GGA-PBEsol run on CaSeF₆ (space group C2/m, no. 12) finished: photon energy at which the absorption coefficient reaches 10 μm⁻¹ = 4.685 eV, reflectance at 589 nm = 6.695 %, index of refraction n for 589 nm light = 1.698, k (589 nm) = 0.000, index of refraction n for 193 nm light = 1.766, k (193 nm) = 0.031
HSE06 hybrid DFT run on Mg2PbZnS4 (space group Pm) finished: photon energy at which the absorption coefficient reaches 10 μm⁻¹ = 3.135 eV, reflectance at 589 nm = 17.61 %, index of refraction n for 589 nm light = 2.446, k (589 nm) = 0.000, index of refraction n for 193 nm light = 2.329, k (193 nm) = 1.456
GGA-PBEsol run on Al₆As₅Sb (space group Pm, no. 6) finished: photon energy at which the absorption coefficient reaches 10 μm⁻¹ = 2.501 eV, reflectance at 589 nm = 35.07 %, index of refraction n for 589 nm light = 3.900, k (589 nm) = 0.129, index of refraction n for 193 nm light = 1.031, k (193 nm) = 2.563
r2SCAN meta-GGA run on Al₂Ga₂NAs₃ (space group P4̄m2, no. 115), +2.25% (001) biaxial strain, out-of-plane dimension fixed finished: photon energy at which the absorption coefficient reaches 10 μm⁻¹ = 1.754 eV, reflectance at 589 nm = 30.45 %, index of refraction n for 589 nm light = 3.302, k (589 nm) = 0.695, index of refraction n for 193 nm light = 1.587, k (193 nm) = 2.731